Calculated properties

solution equilibrium H4P2O7 ⇄ H3P2O7⁻ + H⁺ (solvent: water), ligand, in any protonation state: pyrophosphate by DLPNO-CCSD(T)/CBS//B3LYP-D4 plus ωB97M-V/SMD solvation with no outer waters and a literature proton hydration energy (remark: the same calculation in ωB97M-V/SMD missed its lab check; the method's mean absolute error on like measurements is 3.2 log units) => pKa at 25 °C -1.7
the aqueous equilibrium [WO2(C2O4)(OH)(H2O)]⁻ ⇌ [WO2(C2O4)(OH)2]²⁻ + H⁺, ligand, in any protonation state: oxalate by PBE0-D3(BJ)/SMD//B3LYP-D4 with no outer waters and a literature proton hydration energy (remark: the same calculation in ωB97M-V/SMD missed its lab check; the method's mean absolute error on like measurements is 4.1 log units) => pKa at 25 °C 5.7
dissociation step [FeCl(H2O)5]⁺ = [FeCl(OH)(H2O)4] + H⁺ (aqueous) by ωB97M-V/SMD//B3LYP-D4 with no outer waters and a literature proton hydration energy (remark: this method missed its lab check; the method's mean absolute error on like measurements is 4.1 log units) => pKa at 25 °C 9.1, standard Gibbs energy of reaction at 25 °C 52.0 kJ/mol
acid dissociation [MoO2(OH)2(H2O)] ⇌ [MoO3(OH)]⁻ + H2O + H⁺ in aqueous solution by PBE0-D3(BJ)/SMD//B3LYP-D4 with 12 explicit outer waters (remark: the same calculation in ωB97M-V/SMD missed its lab check; the method's mean absolute error on like measurements is 2.2 log units) => pKa at 25 °C -3.6
the aqueous equilibrium [SbF(OH)5]⁻ ⇌ [SbOF(OH)4]²⁻ + H⁺ by ωB97M-V/C-PCM//B3LYP-D4 with no outer waters and a literature proton hydration energy (remark: the same calculation in ωB97M-V/SMD missed its lab check) => pKa at 25 °C 24.9
the aqueous equilibrium [W(OH)4(H2O)2] ⇌ [W(OH)5(H2O)]⁻ + H⁺ by ωB97M-V/SMD//B3LYP-D4 with 12 explicit outer waters (remark: this method missed its lab check; the method's mean absolute error on like measurements is 1.6 log units) => pKa at 25 °C 7.7, standard Gibbs energy of reaction at 25 °C 43.7 kJ/mol
[WO2(HPO4)(OH)(H2O)2]⁻ = [WO2(HPO4)(OH)2(H2O)]²⁻ + H⁺ (aqueous), ligand, in any protonation state: phosphate by ωB97M-V/SMD//B3LYP-D4 with 12 explicit outer waters (remark: this method missed its lab check; the method's mean absolute error on like measurements is 1.6 log units) => pKa at 25 °C 3.9, standard Gibbs energy of reaction at 25 °C 22.2 kJ/mol
aqueous protolytic equilibrium [In(HO2)(H2O)5]²⁺ ⇄ [In(HO2)(OH)(H2O)4]⁺ + H⁺, ligand, in any protonation state: peroxide by DLPNO-CCSD(T)/CBS//B3LYP-D4 plus ωB97M-V/SMD solvation with no outer waters and a literature proton hydration energy (remark: the same calculation in ωB97M-V/SMD missed its lab check; the method's mean absolute error on like measurements is 4.4 log units) => pKa at 25 °C 1.0
the aqueous equilibrium [PO(OH)3] ⇌ [PO2(OH)2]⁻ + H⁺ by PBE0-D3(BJ)/SMD//B3LYP-D4 with 12 explicit outer waters (remark: the same calculation in ωB97M-V/SMD missed its lab check; the method's mean absolute error on like measurements is 2.2 log units) => pKa at 25 °C 0.3
the aqueous equilibrium [Ni(C3H2O4)(H2O)4] ⇌ [Ni(C3H2O4)(OH)(H2O)3]⁻ + H⁺, ligand, in any protonation state: malonate by r2SCAN-D4/SMD//B3LYP-D4 with 12 explicit outer waters (remark: the same calculation in ωB97M-V/SMD missed its lab check; the method's mean absolute error on like measurements is 2.6 log units) => pKa at 25 °C 7.3
the aqueous equilibrium [Ni(H2PO4)(H2O)5]⁺ ⇌ [Ni(HPO4)(H2O)5] + H⁺, ligand, in any protonation state: phosphate by ωB97M-V/SMD//B3LYP-D4 with 12 explicit outer waters (remark: this method missed its lab check; the method's mean absolute error on like measurements is 1.6 log units) => pKa at 25 °C 3.1, standard Gibbs energy of reaction at 25 °C 17.7 kJ/mol
dissociation step [Mg(H2PO4)(H2O)5]⁺ = [Mg(HPO4)(H2O)5] + H⁺ (aqueous), ligand, in any protonation state: phosphate by ωB97M-V/SMD//B3LYP-D4 with no outer waters and a literature proton hydration energy (remark: this method missed its lab check; the method's mean absolute error on like measurements is 4.1 log units) => pKa at 25 °C 4.2, standard Gibbs energy of reaction at 25 °C 24.0 kJ/mol
reaction [Sr(H2O)9]²⁺ ⇌ [Sr(OH)(H2O)7]⁺ + H2O + H⁺ in aqueous solution by ωB97M-V/C-PCM//B3LYP-D4 with no outer waters and a literature proton hydration energy (remark: the same calculation in ωB97M-V/SMD missed its lab check) => pKa at 25 °C 14.5
the aqueous equilibrium [Fe(C4H4O6)(H2O)4]⁺ ⇌ [Fe(C4H3O6)(H2O)3] + H2O + H⁺, ligand, in any protonation state: L-tartrate by ωB97M-V/C-PCM//B3LYP-D4 with no outer waters and a literature proton hydration energy (remark: the same calculation in ωB97M-V/SMD missed its lab check) => pKa at 25 °C -2.7
the aqueous equilibrium [MoO2(C2H4NO2)(OH)(H2O)] ⇌ [MoO3(C2H4NO2)(H2O)]⁻ + H⁺, ligand, in any protonation state: glycinate by r2SCAN-D4/SMD//B3LYP-D4 with no outer waters and a literature proton hydration energy (remark: the same calculation in ωB97M-V/SMD missed its lab check; the method's mean absolute error on like measurements is 4.0 log units) => pKa at 25 °C 3.2
reaction [Cu(C6H5N3)(H2O)5]²⁺ ⇌ [Cu(C6H4N3)(H2O)4]⁺ + H2O + H⁺ in aqueous solution, ligand, in any protonation state: benzotriazole by ωB97M-V/SMD//B3LYP-D4 with no outer waters and a literature proton hydration energy (remark: this method missed its lab check; the method's mean absolute error on like measurements is 4.1 log units; a structure keeps a stray imaginary mode) => pKa at 25 °C 2.3, standard Gibbs energy of reaction at 25 °C 13.4 kJ/mol
aqueous protolytic equilibrium [Ga(CH3N5)(OH)(H2O)4]²⁺ ⇄ [Ga(CH3N5)(OH)2(H2O)3]⁺ + H⁺, ligand, in any protonation state: 5-aminotetrazolate by r2SCAN-D4/SMD//B3LYP-D4 with no outer waters and a literature proton hydration energy (remark: the same calculation in ωB97M-V/SMD missed its lab check; the method's mean absolute error on like measurements is 4.0 log units) => pKa at 25 °C 2.5
the aqueous equilibrium [WO(OH)2(H2O)3]²⁺ ⇌ [WO2(OH)(H2O)3]⁺ + H⁺ by PBE0-D3(BJ)/SMD//B3LYP-D4 with 12 explicit outer waters (remark: the same calculation in ωB97M-V/SMD missed its lab check; the method's mean absolute error on like measurements is 2.2 log units) => pKa at 25 °C -6.5
the aqueous equilibrium CH2N4 ⇌ CHN4⁻ + H⁺, ligand, in any protonation state: tetrazolate by r2SCAN-D4/SMD//B3LYP-D4 with no outer waters and a literature proton hydration energy (remark: the same calculation in ωB97M-V/SMD missed its lab check; the method's mean absolute error on like measurements is 3.4 log units) => pKa at 25 °C 7.8
the aqueous equilibrium [Ru(NH3)4(H2O)2]³⁺ ⇌ [Ru(NH3)4(OH)(H2O)]²⁺ + H⁺ by r2SCAN-D4/SMD//B3LYP-D4 with 12 explicit outer waters (remark: the same calculation in ωB97M-V/SMD missed its lab check; the method's mean absolute error on like measurements is 2.6 log units) => pKa at 25 °C 1.2
dissociation step [PdCl(H2O)3]⁺ = [PdCl(OH)(H2O)2] + H⁺ (aqueous) by ωB97M-V/SMD//B3LYP-D4 with no outer waters and a literature proton hydration energy (remark: this method missed its lab check; the method's mean absolute error on like measurements is 4.1 log units) => pKa at 25 °C 0.1, standard Gibbs energy of reaction at 25 °C 0.8 kJ/mol
aqueous equilibrium [Ce(HO2)(H2O)7]³⁺ ⇌ [Ce(O2)(H2O)6]²⁺ + H2O + H⁺, ligand, in any protonation state: peroxide by ωB97M-V/SMD//B3LYP-D4 with no outer waters and a literature proton hydration energy (remark: this method missed its lab check; the method's mean absolute error on like measurements is 4.1 log units; a structure keeps a stray imaginary mode) => pKa at 25 °C -7.5, standard Gibbs energy of reaction at 25 °C -42.9 kJ/mol
[CrCl3(H2O)3] = [CrCl3(OH)(H2O)2]⁻ + H⁺ in aqueous solution by r2SCAN-D4/SMD//B3LYP-D4 with 12 explicit outer waters (remark: the same calculation in ωB97M-V/SMD missed its lab check; the method's mean absolute error on like measurements is 2.6 log units) => pKa at 25 °C 6.4
the aqueous equilibrium [TaF2(OH)4]⁻ ⇌ [TaOF2(OH)3]²⁻ + H⁺ by PBE0-D3(BJ)/SMD//B3LYP-D4 with no outer waters and a literature proton hydration energy (remark: the same calculation in ωB97M-V/SMD missed its lab check; the method's mean absolute error on like measurements is 4.1 log units) => pKa at 25 °C 12.5